Calculated properties

1. orthorhombic TaRhSi (space group Pnma), r2SCAN structure, axes b < a < c: r²SCAN + SOC + Boltzmann transport with a constant mean free path (remark: the same calculation in r2SCAN missed its lab check; the mean Hall coefficient's sign depends on the scattering that is assumed) 295 K ordinary Hall coeff. (low field, B along a, − for electrons, + for holes) 7.12 ×10⁻¹⁰ m³/C, ordinary low-field Hall coefficient RH for B ∥ b at 295 K (negative for electrons) 19.9 ×10⁻¹⁰ m³/C, ordinary weak-field Hall coefficient at 295 K with the field along the c axis (negative for electron-like carriers) -6.30 ×10⁻¹⁰ m³/C, low-field ordinary Hall constant at 295 K, averaged over field directions (positive if hole-like) 6.90 ×10⁻¹⁰ m³/C
2. tetragonal La3Nb2N6 (space group I4/mmm), r2SCAN structure: LAK + Boltzmann transport with a constant relaxation time (remark: the same calculation in r2SCAN missed its lab check on Hall coefficients for a constant mean free path; so anisotropic that a polycrystal's value can lie far from the mean; numerically unsure, as it hardly conducts in one direction) 295 K ordinary Hall coeff. (low field, B along a, − for electrons, + for holes) -5.38 ×10⁻¹⁰ m³/C, ordinary weak-field Hall coefficient at 295 K with the field along the c axis (negative for electron-like carriers) -12.0 ×10⁻¹⁰ m³/C, low-field ordinary Hall constant at 295 K, averaged over field directions (positive if hole-like) -7.57 ×10⁻¹⁰ m³/C
3. tetragonal Nb4CoP (space group P4/mcc), r2SCAN structure: HSE06 + Boltzmann transport with a constant mean free path (remark: the same calculation in r2SCAN missed its lab check; the mean Hall coefficient's sign depends on the scattering that is assumed) 295 K ordinary Hall coeff. (low field, B along a, − for electrons, + for holes) -10.0 ×10⁻¹⁰ m³/C, ordinary weak-field Hall coefficient at 295 K with the field along the c axis (negative for electron-like carriers) 6.13 ×10⁻¹⁰ m³/C, low-field ordinary Hall constant at 295 K, averaged over field directions (positive if hole-like) -4.64 ×10⁻¹⁰ m³/C
4. ZrNiH (space group Cmcm), r2SCAN structure, axes a < c < b: LAK + Boltzmann transport with a constant relaxation time (remark: the same calculation in r2SCAN missed its lab check on Hall coefficients for a constant mean free path; so anisotropic that a polycrystal's value can lie far from the mean) 295 K ordinary Hall coeff. (low field, B along a, − for electrons, + for holes) -0.345 ×10⁻¹⁰ m³/C, ordinary low-field Hall coefficient RH for B ∥ b at 295 K (negative for electrons) 0.480 ×10⁻¹⁰ m³/C, ordinary weak-field Hall coefficient at 295 K with the field along the c axis (negative for electron-like carriers) 2.02 ×10⁻¹⁰ m³/C, low-field ordinary Hall constant at 295 K, averaged over field directions (positive if hole-like) 0.717 ×10⁻¹⁰ m³/C
5. orthorhombic Pt2Ga (space group Pmma), r2SCAN structure, axes b < c < a: PBEsol + Boltzmann transport with a constant relaxation time (remark: the same calculation in r2SCAN missed its lab check on Hall coefficients for a constant mean free path) 295 K ordinary Hall coeff. (low field, B along a, − for electrons, + for holes) -27.5 ×10⁻¹⁰ m³/C, ordinary low-field Hall coefficient RH for B ∥ b at 295 K (negative for electrons) -30.6 ×10⁻¹⁰ m³/C, ordinary weak-field Hall coefficient at 295 K with the field along the c axis (negative for electron-like carriers) 6.83 ×10⁻¹⁰ m³/C, low-field ordinary Hall constant at 295 K, averaged over field directions (positive if hole-like) -17.1 ×10⁻¹⁰ m³/C
6. cubic V (vanadium metal) (space group Im-3m): RPBE + Boltzmann transport with electron-phonon scattering (remark: the same calculation in r2SCAN missed its lab check on Hall coefficients for a constant mean free path; the mean free path is too short for Boltzmann transport to be reliable) low-field ordinary Hall constant at 295 K (positive if hole-like) 0.751 ×10⁻¹⁰ m³/C, Hall mobility limited by electron-phonon scattering at T = 295 K 2.9 cm²/Vs
7. HfSn2 (space group P6222), r2SCAN structure: r²SCAN + Boltzmann transport with a constant relaxation time (remark: this method missed its lab check on Hall coefficients for a constant mean free path; the mean Hall coefficient's sign depends on the scattering that is assumed) 295 K ordinary Hall coeff. (low field, B along a, − for electrons, + for holes) -1.74 ×10⁻¹⁰ m³/C, ordinary weak-field Hall coefficient at 295 K with the field along the c axis (negative for electron-like carriers) -0.769 ×10⁻¹⁰ m³/C, low-field ordinary Hall constant at 295 K, averaged over field directions (positive if hole-like) -1.41 ×10⁻¹⁰ m³/C
8. Lu3TlC (space group Pm-3m), r2SCAN structure: PBEsol + Boltzmann transport with a constant relaxation time (remark: the same calculation in r2SCAN missed its lab check on Hall coefficients for a constant mean free path; its Fermi surface is small, so slight doping could change this greatly) low-field ordinary Hall constant at 295 K (positive if hole-like) -217 ×10⁻¹⁰ m³/C
9. orthorhombic Lu2Pt (space group Pnma), r2SCAN structure, axes b < a < c: r²SCAN + SOC + Boltzmann transport with a constant mean free path (remark: the same calculation in r2SCAN missed its lab check; a component's sign depends on the scattering that is assumed; so anisotropic that a polycrystal's value can lie far from the mean) 295 K ordinary Hall coeff. (low field, B along a, − for electrons, + for holes) 0.053 ×10⁻¹⁰ m³/C, ordinary low-field Hall coefficient RH for B ∥ b at 295 K (negative for electrons) -6.89 ×10⁻¹⁰ m³/C, ordinary weak-field Hall coefficient at 295 K with the field along the c axis (negative for electron-like carriers) 0.251 ×10⁻¹⁰ m³/C, low-field ordinary Hall constant at 295 K, averaged over field directions (positive if hole-like) -2.19 ×10⁻¹⁰ m³/C
10. hexagonal Mo5Ge3C (space group P63/mcm), r2SCAN structure: r²SCAN + Boltzmann transport with a constant mean free path (remark: this method missed its lab check; so anisotropic that a polycrystal's value can lie far from the mean) 295 K ordinary Hall coeff. (low field, B along a, − for electrons, + for holes) 1.40 ×10⁻¹⁰ m³/C, ordinary weak-field Hall coefficient at 295 K with the field along the c axis (negative for electron-like carriers) -7.56 ×10⁻¹⁰ m³/C, low-field ordinary Hall constant at 295 K, averaged over field directions (positive if hole-like) -1.58 ×10⁻¹⁰ m³/C
11. hexagonal InNbS2 (space group P-6m2), r2SCAN structure: r²SCAN + SOC + Boltzmann transport with a constant mean free path (remark: the same calculation in r2SCAN missed its lab check) 295 K ordinary Hall coeff. (low field, B along a, − for electrons, + for holes) 1.40 ×10⁻¹⁰ m³/C, ordinary weak-field Hall coefficient at 295 K with the field along the c axis (negative for electron-like carriers) 2.27 ×10⁻¹⁰ m³/C, low-field ordinary Hall constant at 295 K, averaged over field directions (positive if hole-like) 1.69 ×10⁻¹⁰ m³/C
12. B2 LaIn: r²SCAN + Boltzmann transport with electron-phonon scattering (remark: this method missed its lab check on Hall coefficients for a constant mean free path; the lattice has imaginary phonons at 295 K in one or more functionals) low-field ordinary Hall constant at 295 K (positive if hole-like) -8.81 ×10⁻¹⁰ m³/C, Hall mobility limited by electron-phonon scattering at T = 295 K 17 cm²/Vs
13. BaRhIn2 (space group Cmcm), r2SCAN structure, axes a < c < b: r²SCAN + Boltzmann transport with a constant mean free path (remark: this method missed its lab check; the bands' parts of the mean Hall coefficient nearly cancel, so unequal scattering could change even its sign) 295 K ordinary Hall coeff. (low field, B along a, − for electrons, + for holes) -4.46 ×10⁻¹⁰ m³/C, ordinary low-field Hall coefficient RH for B ∥ b at 295 K (negative for electrons) 2.88 ×10⁻¹⁰ m³/C, ordinary weak-field Hall coefficient at 295 K with the field along the c axis (negative for electron-like carriers) 3.04 ×10⁻¹⁰ m³/C, low-field ordinary Hall constant at 295 K, averaged over field directions (positive if hole-like) 0.486 ×10⁻¹⁰ m³/C
14. LaRh6Ge4 (space group P-6m2), r2SCAN structure: LAK + Boltzmann transport with a constant mean free path (remark: the same calculation in r2SCAN missed its lab check) 295 K ordinary Hall coeff. (low field, B along a, − for electrons, + for holes) 4.39 ×10⁻¹⁰ m³/C, ordinary weak-field Hall coefficient at 295 K with the field along the c axis (negative for electron-like carriers) -10.1 ×10⁻¹⁰ m³/C, low-field ordinary Hall constant at 295 K, averaged over field directions (positive if hole-like) -0.439 ×10⁻¹⁰ m³/C
15. orthorhombic Ni2GeP (space group Pbcm), r2SCAN structure, axes c < b < a: r²SCAN + SOC + Boltzmann transport with a constant mean free path (remark: the same calculation in r2SCAN missed its lab check) 295 K ordinary Hall coeff. (low field, B along a, − for electrons, + for holes) 1.38 ×10⁻¹⁰ m³/C, ordinary low-field Hall coefficient RH for B ∥ b at 295 K (negative for electrons) 0.570 ×10⁻¹⁰ m³/C, ordinary weak-field Hall coefficient at 295 K with the field along the c axis (negative for electron-like carriers) -1.43 ×10⁻¹⁰ m³/C, low-field ordinary Hall constant at 295 K, averaged over field directions (positive if hole-like) 0.175 ×10⁻¹⁰ m³/C
16. orthorhombic Ca2In (space group Pnma), r2SCAN structure, axes b < a < c: r²SCAN + SOC + Boltzmann transport with a constant relaxation time (remark: the same calculation in r2SCAN missed its lab check on Hall coefficients for a constant mean free path) 295 K ordinary Hall coeff. (low field, B along a, − for electrons, + for holes) -1.86 ×10⁻¹⁰ m³/C, ordinary low-field Hall coefficient RH for B ∥ b at 295 K (negative for electrons) -8.50 ×10⁻¹⁰ m³/C, ordinary weak-field Hall coefficient at 295 K with the field along the c axis (negative for electron-like carriers) -8.56 ×10⁻¹⁰ m³/C, low-field ordinary Hall constant at 295 K, averaged over field directions (positive if hole-like) -6.31 ×10⁻¹⁰ m³/C
17. tetragonal Mg2Ir5B2As (space group P4/mbm), r2SCAN structure: PBEsol + Boltzmann transport with a constant relaxation time (remark: the same calculation in r2SCAN missed its lab check on Hall coefficients for a constant mean free path; may not be converged; so anisotropic that a polycrystal's value can lie far from the mean) 295 K ordinary Hall coeff. (low field, B along a, − for electrons, + for holes) 0.918 ×10⁻¹⁰ m³/C, ordinary weak-field Hall coefficient at 295 K with the field along the c axis (negative for electron-like carriers) -4.88 ×10⁻¹⁰ m³/C, low-field ordinary Hall constant at 295 K, averaged over field directions (positive if hole-like) -1.01 ×10⁻¹⁰ m³/C
18. Cu3SbSe4 (space group I-42m), r2SCAN structure: PBEsol + Boltzmann transport with a constant relaxation time (remark: the same calculation in r2SCAN missed its lab check on Hall coefficients for a constant mean free path) 295 K ordinary Hall coeff. (low field, B along a, − for electrons, + for holes) 7.07 ×10⁻¹⁰ m³/C, ordinary weak-field Hall coefficient at 295 K with the field along the c axis (negative for electron-like carriers) -2.36 ×10⁻¹⁰ m³/C, low-field ordinary Hall constant at 295 K, averaged over field directions (positive if hole-like) 3.93 ×10⁻¹⁰ m³/C
19. Ru3Al2B2 (space group Cmmm), r2SCAN structure, axes c < a < b: r²SCAN + Boltzmann transport with a constant mean free path (remark: this method missed its lab check; the bands' parts of the mean Hall coefficient nearly cancel, so unequal scattering could change even its sign) 295 K ordinary Hall coeff. (low field, B along a, − for electrons, + for holes) 0.487 ×10⁻¹⁰ m³/C, ordinary low-field Hall coefficient RH for B ∥ b at 295 K (negative for electrons) 0.945 ×10⁻¹⁰ m³/C, ordinary weak-field Hall coefficient at 295 K with the field along the c axis (negative for electron-like carriers) 0.023 ×10⁻¹⁰ m³/C, low-field ordinary Hall constant at 295 K, averaged over field directions (positive if hole-like) 0.485 ×10⁻¹⁰ m³/C
20. hexagonal LiCu2Sn (space group P63/mmc), r2SCAN structure: PBEsol + Boltzmann transport with a constant relaxation time (remark: the same calculation in r2SCAN missed its lab check on Hall coefficients for a constant mean free path) 295 K ordinary Hall coeff. (low field, B along a, − for electrons, + for holes) 1.63 ×10⁻¹⁰ m³/C, ordinary weak-field Hall coefficient at 295 K with the field along the c axis (negative for electron-like carriers) 4.11 ×10⁻¹⁰ m³/C, low-field ordinary Hall constant at 295 K, averaged over field directions (positive if hole-like) 2.46 ×10⁻¹⁰ m³/C
21. tetragonal LiAg (space group I41/amd), r2SCAN structure: r²SCAN + SOC + Boltzmann transport with a constant mean free path (remark: the same calculation in r2SCAN missed its lab check; the lattice has imaginary phonons at 295 K in one or more functionals; the mean Hall coefficient's sign depends on the scattering that is assumed) 295 K ordinary Hall coeff. (low field, B along a, − for electrons, + for holes) -1.20 ×10⁻¹⁰ m³/C, ordinary weak-field Hall coefficient at 295 K with the field along the c axis (negative for electron-like carriers) -1.18 ×10⁻¹⁰ m³/C, low-field ordinary Hall constant at 295 K, averaged over field directions (positive if hole-like) -1.20 ×10⁻¹⁰ m³/C
22. V2AlC MAX phase (space group P63/mmc), r2SCAN structure: LAK + Boltzmann transport with a constant relaxation time (remark: the same calculation in r2SCAN missed its lab check on Hall coefficients for a constant mean free path; a component's sign depends on the scattering that is assumed; so anisotropic that a polycrystal's value can lie far from the mean) 295 K ordinary Hall coeff. (low field, B along a, − for electrons, + for holes) -2.53 ×10⁻¹⁰ m³/C, ordinary weak-field Hall coefficient at 295 K with the field along the c axis (negative for electron-like carriers) 0.128 ×10⁻¹⁰ m³/C, low-field ordinary Hall constant at 295 K, averaged over field directions (positive if hole-like) -1.65 ×10⁻¹⁰ m³/C
23. hexagonal YRhSn (space group P-62m), r2SCAN structure: HSE06 + Boltzmann transport with a constant relaxation time (remark: the same calculation in r2SCAN missed its lab check on Hall coefficients for a constant mean free path; a component's sign depends on the scattering that is assumed; so anisotropic that a polycrystal's value can lie far from the mean) 295 K ordinary Hall coeff. (low field, B along a, − for electrons, + for holes) 2.58 ×10⁻¹⁰ m³/C, ordinary weak-field Hall coefficient at 295 K with the field along the c axis (negative for electron-like carriers) 10.7 ×10⁻¹⁰ m³/C, low-field ordinary Hall constant at 295 K, averaged over field directions (positive if hole-like) 5.28 ×10⁻¹⁰ m³/C
24. CuAu-type MgIn: RPBE + Boltzmann transport with electron-phonon scattering (remark: the same calculation in r2SCAN missed its lab check on Hall coefficients for a constant mean free path; the functionals disagree on the Hall coefficient's sign) 295 K ordinary Hall coeff. (low field, B along a, − for electrons, + for holes) 0.004 ×10⁻¹⁰ m³/C, ordinary weak-field Hall coefficient at 295 K with the field along the c axis (negative for electron-like carriers) 0.261 ×10⁻¹⁰ m³/C, low-field ordinary Hall constant at 295 K, averaged over field directions (positive if hole-like) 0.090 ×10⁻¹⁰ m³/C, Hall mobility μH limited by electron-phonon scattering (T = 295 K, from orientationally averaged quantities) 1.5 cm²/Vs
25. cubic BaIrP (space group P213), r2SCAN structure: LAK + Boltzmann transport with a constant mean free path (remark: the same calculation in r2SCAN missed its lab check) low-field ordinary Hall constant at 295 K (positive if hole-like) 9.59 ×10⁻¹⁰ m³/C
26. rhombohedral Ag3BO3 (silver(I) orthoborate) (space group R32), r2SCAN structure: r²SCAN + Boltzmann transport with a constant relaxation time (remark: this method missed its lab check on Hall coefficients for a constant mean free path; the lattice has imaginary phonons at 295 K in one or more functionals; a component's sign depends on the scattering that is assumed) 295 K ordinary Hall coeff. (low field, B along a, − for electrons, + for holes) -115 ×10⁻¹⁰ m³/C, ordinary weak-field Hall coefficient at 295 K with the field along the c axis (negative for electron-like carriers) -150 ×10⁻¹⁰ m³/C, low-field ordinary Hall constant at 295 K, averaged over field directions (positive if hole-like) -126 ×10⁻¹⁰ m³/C
27. CsCl-type ScAl: PBEsol + Boltzmann transport with electron-phonon scattering (remark: the same calculation in r2SCAN missed its lab check on Hall coefficients for a constant mean free path) low-field ordinary Hall constant at 295 K (positive if hole-like) -0.448 ×10⁻¹⁰ m³/C, Hall mobility limited by electron-phonon scattering at T = 295 K 2.9 cm²/Vs
28. hexagonal Y3NiAl3Ge2 (space group P-62m), r2SCAN structure: r²SCAN + SOC + Boltzmann transport with a constant relaxation time (remark: the same calculation in r2SCAN missed its lab check on Hall coefficients for a constant mean free path; a component's sign depends on the scattering that is assumed) 295 K ordinary Hall coeff. (low field, B along a, − for electrons, + for holes) 0.302 ×10⁻¹⁰ m³/C, ordinary weak-field Hall coefficient at 295 K with the field along the c axis (negative for electron-like carriers) -1.91 ×10⁻¹⁰ m³/C, low-field ordinary Hall constant at 295 K, averaged over field directions (positive if hole-like) -0.435 ×10⁻¹⁰ m³/C
29. Y2Ni2Ga (space group Immm), r2SCAN structure, axes a < b < c: HSE06 + Boltzmann transport with a constant relaxation time (remark: the same calculation in r2SCAN missed its lab check on Hall coefficients for a constant mean free path; a component's sign depends on the scattering that is assumed; so anisotropic that a polycrystal's value can lie far from the mean) 295 K ordinary Hall coeff. (low field, B along a, − for electrons, + for holes) -4.04 ×10⁻¹⁰ m³/C, ordinary low-field Hall coefficient RH for B ∥ b at 295 K (negative for electrons) 3.91 ×10⁻¹⁰ m³/C, ordinary weak-field Hall coefficient at 295 K with the field along the c axis (negative for electron-like carriers) 3.43 ×10⁻¹⁰ m³/C, low-field ordinary Hall constant at 295 K, averaged over field directions (positive if hole-like) 1.10 ×10⁻¹⁰ m³/C
30. tetragonal Li4RhH5 (space group I4/mmm), r2SCAN structure: r²SCAN + SOC + Boltzmann transport with a constant relaxation time (remark: the same calculation in r2SCAN missed its lab check on Hall coefficients for a constant mean free path) 295 K ordinary Hall coeff. (low field, B along a, − for electrons, + for holes) -0.559 ×10⁻¹⁰ m³/C, ordinary weak-field Hall coefficient at 295 K with the field along the c axis (negative for electron-like carriers) -5.36 ×10⁻¹⁰ m³/C, low-field ordinary Hall constant at 295 K, averaged over field directions (positive if hole-like) -2.16 ×10⁻¹⁰ m³/C
31. CsCl-type RhGa, r2SCAN structure: HSE06 + Boltzmann transport with a constant relaxation time (remark: the same calculation in r2SCAN missed its lab check on Hall coefficients for a constant mean free path; the mean Hall coefficient's sign depends on the scattering that is assumed) low-field ordinary Hall constant at 295 K (positive if hole-like) 0.748 ×10⁻¹⁰ m³/C
32. Na3Pt4Ge4 (space group I-43m), r2SCAN structure: PBEsol + Boltzmann transport with a constant relaxation time (remark: the same calculation in r2SCAN missed its lab check on Hall coefficients for a constant mean free path) low-field ordinary Hall constant at 295 K (positive if hole-like) 3.37 ×10⁻¹⁰ m³/C